DFT results

La2MnZnN (P4/mmm), neutral Zn-site vacancy (V_{Zn}), periodic cell with 30 atoms / PBEsol+DMFT / maximum dynamically screened moment of a d shell in the paramagnetic state: 3.414 Bohr magnetons / maximum instantaneous local moment of a d shell: 3.612 Bohr magnetons
Fe3CoPtNi (Amm2) / PBEsol+DMFT / maximum dynamically screened moment of a d shell in the paramagnetic state: 2.189 Bohr magnetons / maximum instantaneous local moment of a d shell: 2.568 Bohr magnetons
NaLiBa2Nb4O12 (I4/mmm) / PBEsol+DMFT / maximum dynamically screened moment of a d shell in the paramagnetic state: 0.100 Bohr magnetons / maximum instantaneous local moment of a d shell: 1.423 Bohr magnetons / quasiparticle mass renormalization: 1.147
Fe3CoAl4 (P4/mmm), Pb substituting for Al (next to 4 Co and 4 Fe), 1 in 16 / PBEsol+DMFT / maximum dynamically screened moment of a d shell in the paramagnetic state: 0.623 Bohr magnetons / maximum instantaneous local moment of a d shell: 1.740 Bohr magnetons
MnIr3Al2 (P4/mmm), substitutional Pb impurity at the Al site (Pb_{Al}), on 1 of 8 sublattice sites / PBEsol+DMFT / maximum dynamically screened moment of a d shell in the paramagnetic state: 3.919 Bohr magnetons / maximum instantaneous local moment of a d shell: 4.025 Bohr magnetons
V4CrMn (P4/mmm) / PBEsol+DMFT / maximum dynamically screened moment of a d shell in the paramagnetic state: 0.210 Bohr magnetons / maximum instantaneous local moment of a d shell: 1.929 Bohr magnetons / quasiparticle mass renormalization: 1.253
L21 Co2FeSi, substitutional Pb impurity at the Fe site (Pb_{Fe}), on 1 of 8 sublattice sites / PBEsol+DMFT / maximum dynamically screened moment of a d shell in the paramagnetic state: 2.518 Bohr magnetons / maximum instantaneous local moment of a d shell: 2.722 Bohr magnetons
MnAgAl2 (P4/mmm), neutral Mn on the Ag site (Mn_{Ag}), periodic cell with 32 atoms / PBEsol+DMFT / maximum dynamically screened moment of a d shell in the paramagnetic state: 2.964 Bohr magnetons / maximum instantaneous local moment of a d shell: 3.208 Bohr magnetons
SrNi2Si2N (100) (I4/mmm), 3.8 Å thick film / PBEsol+DMFT / maximum dynamically screened moment of a d shell in the paramagnetic state: 0.044 Bohr magnetons / maximum instantaneous local moment of a d shell: 0.945 Bohr magnetons / quasiparticle mass renormalization: 1.109
Mo3VS5Se3 (P3m1), neutral S-site vacancy (v_{S}) (site 2 of 5), periodic cell with 36 atoms / PBEsol+DMFT / maximum dynamically screened moment of a d shell in the paramagnetic state: 0.532 Bohr magnetons / maximum instantaneous local moment of a d shell: 1.843 Bohr magnetons
PtNi2Te3Se2S (P1) / PBEsol+DMFT / maximum dynamically screened moment of a d shell in the paramagnetic state: 0.086 Bohr magnetons / maximum instantaneous local moment of a d shell: 1.048 Bohr magnetons / quasiparticle mass renormalization: 1.129
MnAl4, slab model of the (110) surface, parent-cubic {210} orientation, with a thickness of about 9 Å / PBEsol+DMFT / maximum dynamically screened moment of a d shell in the paramagnetic state: 1.986 Bohr magnetons / maximum instantaneous local moment of a d shell: 2.589 Bohr magnetons
copper(II) metasilicate (Pmma), substitutional Mg impurity at the Si site (Mg_{Si}), on 1 of 8 sublattice sites / PBEsol+DMFT (remark: not the ground state) / maximum dynamically screened moment of a d shell in the paramagnetic state: 0.900 Bohr magnetons / maximum instantaneous local moment of a d shell: 0.959 Bohr magnetons
FeZn (110) (P4/mmm), 7.1 Å thick film / PBEsol+DMFT / maximum dynamically screened moment of a d shell in the paramagnetic state: 2.297 Bohr magnetons / maximum instantaneous local moment of a d shell: 2.535 Bohr magnetons
BaLaMn2S5 (P4/mmm) / PBEsol+DMFT (remark: not the ground state) / maximum dynamically screened moment of a d shell in the paramagnetic state: 4.016 Bohr magnetons / maximum instantaneous local moment of a d shell: 4.124 Bohr magnetons
MnAuZn2 (I-4m2), neutral Au-site vacancy (V_{Au}), periodic cell with 32 atoms / PBEsol+DMFT / maximum dynamically screened moment of a d shell in the paramagnetic state: 3.349 Bohr magnetons / maximum instantaneous local moment of a d shell: 3.488 Bohr magnetons
La2Ni4AgP3 (P-4m2), neutral interstitial Ni (Ni_{i}), periodic cell with 30 atoms / PBEsol+DMFT / maximum dynamically screened moment of a d shell in the paramagnetic state: 0.073 Bohr magnetons / maximum instantaneous local moment of a d shell: 0.999 Bohr magnetons
MAX-phase Ti2GaC, substitutional Mg impurity at the Ti site (Mg_{Ti}), on 1 of 16 sublattice sites / PBEsol+DMFT / maximum dynamically screened moment of a d shell in the paramagnetic state: 0.082 Bohr magnetons / maximum instantaneous local moment of a d shell: 1.552 Bohr magnetons
Y2NiP (Amm2) / PBEsol+DMFT / maximum dynamically screened moment of a d shell in the paramagnetic state: 0.043 Bohr magnetons / maximum instantaneous local moment of a d shell: 1.021 Bohr magnetons / quasiparticle mass renormalization: 1.076
HfTaFe4 (F-43m), neutral Hf-site vacancy (V_{Hf}), periodic cell with 24 atoms / PBEsol+DMFT / maximum dynamically screened moment of a d shell in the paramagnetic state: 1.126 Bohr magnetons / maximum instantaneous local moment of a d shell: 2.097 Bohr magnetons
NiSe2 (P-3m1), sheet, 2 layers / PBEsol+DMFT / maximum dynamically screened moment of a d shell in the paramagnetic state: 0.080 Bohr magnetons / maximum instantaneous local moment of a d shell: 1.094 Bohr magnetons / quasiparticle mass renormalization: 1.136
La2RuSi (R3m) / PBEsol+DMFT / maximum dynamically screened moment of a d shell in the paramagnetic state: 0.065 Bohr magnetons / maximum instantaneous local moment of a d shell: 1.479 Bohr magnetons
V2Pt9Au (P4/mmm), neutral Pt vacancy (site 3 of 4), 24-atom cell / PBEsol+DMFT / maximum dynamically screened moment of a d shell in the paramagnetic state: 0.687 Bohr magnetons / maximum instantaneous local moment of a d shell: 1.960 Bohr magnetons
Co3Si (P63/mmc), substitutional Ge impurity at the Si site (Ge_{Si}), on 1 of 6 sublattice sites / PBEsol+DMFT / maximum dynamically screened moment of a d shell in the paramagnetic state: 0.287 Bohr magnetons / maximum instantaneous local moment of a d shell: 1.439 Bohr magnetons